With r2SCAN, we obtain for ScHfSi2 [Amm2] a magnetic moment of 0.00 μB/atom.
Calculations on Na2(OH)I [C2/c] with PBE yield a magnetic moment of 0.00 μB/atom.
Calculations on AgRe3Se5 [P-1] with r²SCAN+rVV10 yield a magnetic moment of 0.00 μB/atom.
With r²SCAN+rVV10, we obtain for Cu2TaPN4 [Pc] a magnetic moment of 0.00 μB/atom.
With r2SCAN, we obtain for KMoF4 [Immm] a magnetic moment of 0.00 μB/atom.
With PBE, we obtain for cubic lead hafnate [Pm-3m] a magnetic moment of 0.00 μB/atom.
With PBE, we obtain for ScB3C3 [Pm-3n] a magnetic moment of 0.00 μB/atom.
With r²SCAN+rVV10, we obtain for AgPbSeF [R-3m] a magnetic moment of 0.00 μB/atom.